Computed values

[r2SCAN] CaMgF₄ (#15): K/μ = 1.97, longitudinal sound velocity = 6.70 km s⁻¹, S-wave velocity V_S = 3.69 km s⁻¹, v_m = 4.11 km s⁻¹, Debye characteristic temperature = 531 K, κ_min = 1.5 W m⁻¹ K⁻¹
[r2SCAN] CdUTiO₆ (#163): cadmium 4d occupation number per atom = 9.9, mean energy of the filled cadmium 4d states measured from the valence band edge = -6.31 eV, uranium 6d occupation number per atom = 1.6, mean energy of the filled uranium 6d states measured from the valence band edge = -3.44 eV, uranium 5f occupation number per atom = 2.5, mean energy of the filled uranium 5f states measured from the valence band edge = -1.83 eV